DFT results

crystal; space group; system; method; result
La2Co2O3Se2; I4/mmm; spins ferromagnetic; PBE; net magnetization 0.65 μB/atom
PbTaPCl; -; 2D form; PBE; "lattice parameter along the a axis 3.353 Å; average nearest-neighbor distance 2.561 Å; distance between the outermost atomic planes 5.963 Å"